* RuZn3, (100) film, about 7 Å thick, with Ag for the outermost Zn: r2SCAN N(E) within ~0.2 eV of E_F 0.414 states/eV per atom, spin polarisation near the Fermi level -5.00 %, maximum site-projected spin moment 1.267 μ_B
* In3Se2S2 (C2/m), (110) surface, 3.7 Å film: BEEF-vdW N(E) within ~0.2 eV of E_F 0.673 states/eV per atom
* rock-salt GaTe (Fm-3m), (110) surface, 6.1 Å film: TASK N(E) within ~0.2 eV of E_F 0.451 states/eV per atom
* SrIr₂SnSb (strontium iridium tin antimonide) (P4/nmm), (100) surface plane, thickness t = 4.4 Å: r²SCAN+SOC N(E) within ~0.2 eV of E_F 0.611 states/eV per atom
* Mn2AlSi (I4/mmm): AM05 N(E) within ~0.2 eV of E_F 0.564 states/eV per atom, mean carrier speed at the Fermi energy 4.711 10⁵ m/s, spin polarisation near the Fermi level -38.85 %, maximum site-projected spin moment 2.058 μ_B
* V-Ru compound V₈Ru (I4/mmm), (101) surface plane, thickness t = 11.2 Å: r²SCAN+SOC N(E) within ~0.2 eV of E_F 1.183 states/eV per atom
* Ba-Pd-In compound BaPdIn (C2/m), (010) surface plane, thickness t = 7.1 Å: PBEsol N(E) within ~0.2 eV of E_F 0.601 states/eV per atom
* BaScSi (P4/nmm), (101) surface, 8.0 Å film: LDA N(E) within ~0.2 eV of E_F 1.048 states/eV per atom
* Heusler Co₂SnTi, (110) surface plane, thickness t = 8.5 Å: LDA N(E) within ~0.2 eV of E_F 0.919 states/eV per atom, spin polarisation near the Fermi level -0.13 %, maximum site-projected spin moment 0.091 μ_B
* ZrMn₂P₂ (zirconium manganese phosphide) (I4/mmm): r²SCAN-L N(E) within ~0.2 eV of E_F 0.783 states/eV per atom
* Sr-Sn-Bi compound Sr₂Sn₂Bi (Cmmm), (110) surface plane, thickness t = 8.7 Å: PBEsol N(E) within ~0.2 eV of E_F 0.635 states/eV per atom
* double perovskite Ca₂FeMoO₆, (010) surface plane, thickness t = 8.3 Å: r2SCAN (remark: doubtful) N(E) within ~0.2 eV of E_F 0.199 states/eV per atom, spin polarisation near the Fermi level -100 %, maximum site-projected spin moment 3.556 μ_B